Computed values

formula	space group	functional	result
HgMg3S4	#65	PBEsol	volume 18 Å3/atom
TlCdKCl6	#149	HSE06	wavenumber of the lowest-lying optical phonon at the Brillouin zone centre (negative if imaginary) 46.50 cm⁻¹
HfVZn	P4/nmm	r2SCAN	E_form 0.0 eV per atom
PtSrGe2Si	#107	PBEsol	electrical resistivity at 300 K 18 μΩ-cm
GaAl3Sb3As	Pm	r2SCAN	E_form -0.3 eV per atom
Bi2VSbO8	I-4	PBEsol	direction-averaged optical dielectric constant 6.657; orientationally averaged refractive index in the long-wavelength limit 2.580; Δn (ne − no) -0.099
Co2Ru4NbTa	#139	SevenNet-0 (machine-learned potential)	arithmetic mean of the Voigt and Reuss shear moduli 42.60 GPa; Hill-averaged Young's modulus 120.9 GPa; elastic stiffness c11 333.8 GPa; elastic stiffness c12 182.9 GPa; elastic stiffness c13 222.4 GPa; elastic stiffness c33 324.6 GPa
Ti2ZrHfP2	#107	HSE06	calculated electronic band gap 0.0 eV